Computed values

TiNb2Si6 [C222, No. 21]; r2SCAN+SOC; formation energy from the elements -0.54 eV per atom
ordered Sn0.5Si0.5O2 [Cmmm, No. 65]; PBEsol; formation energy from the elements -2.17 eV per atom
LiTl4F5 [I4/m, No. 87]; SCAN+rVV10 (remark: doubtful: it includes the strain energy of another functional's geometry); formation energy from the elements -2.13 eV per atom
PtTe3 [P4/mmm, No. 123]; SCAN; formation energy from the elements 0.04 eV per atom
ordered Cs0.5K0.5O [C2/c, No. 15]; PBEsol; formation energy from the elements -1.08 eV per atom
Y3NO3 [R-3m, No. 166]; r2SCAN+rVV10; formation energy from the elements -3.26 eV per atom
HfSnS2Se2 [C2/m, No. 12]; PBEsol (remark: doubtful: it includes the strain energy of another functional's geometry); formation energy from the elements -0.88 eV per atom
LaNiCuGa [R3m, No. 160]; MACE-MPA-0 (machine-learned potential); formation energy from the elements -0.43 eV per atom
Hf2MoC3 [P-3m1, No. 164]; PET-OMat-S (machine-learned potential); formation energy from the elements -0.68 eV per atom
Al2B2SbAs3 [Cm, No. 8]; r2SCAN; formation energy from the elements -0.01 eV per atom
YGaO2Te [P4mm, No. 99]; TM; formation energy from the elements -2.15 eV per atom
ScPdAgZn [F-43m, No. 216]; HSE06; formation energy from the elements -0.57 eV per atom
ScSb3S6 [R-3, No. 148]; LDA; formation energy from the elements -0.71 eV per atom
Ga2Al3P3As2 [R3m]; vdW-DF-cx (remark: doubtful: it includes the strain energy of another functional's geometry); formation energy from the elements -0.47 eV per atom
TaB2 [P63/mmc, No. 194]; RPA@r2SCAN; formation energy from the elements -0.69 eV per atom [lab value: TaB2 (hexagonal, P6/mmm): formation enthalpy = -209.2 kJ/mol (298 K)]
Hf7Ir [I4/mmm]; PBEsol; formation energy from the elements -0.13 eV per atom